Simulation summary

Compound, Symmetry, System, Method, Result
calcite-type ScBO3, -, "(11-20) biaxial strain, ε∥ = +2%, ε⊥ = 0", GGA-PBE, mean distance to the nearest neighbour 1.549 Å; shortest distance from B to its first shell of neighbours 1.393 Å; longest distance from B to its first shell of neighbours 1.396 Å
Ga3AlN4, P3m1, +2.4% shear strain between [0001] and [1-100], GGA-PBEsol, mean distance to the nearest neighbour 1.924 Å; shortest distance from Al to its first shell of neighbours 1.895 Å; longest distance from Al to its first shell of neighbours 1.924 Å
ordered Al0.25Ga0.75Bi, "P-43m, no. 215", in the unit cell of AlGa3Sb4, GGA-PBE, mean distance to the nearest neighbour 2.693 Å; mean distance from the Bi site to its 4 nearest neighbours 2.694 Å
Mg2CdZn3O6, R3, "+2.4% uniaxial strain along [0001], other dimensions held", GGA-PBEsol, mean distance to the nearest neighbour 1.997 Å; shortest distance from Cd to its first shell of neighbours 2.170 Å; longest distance from Cd to its first shell of neighbours 2.205 Å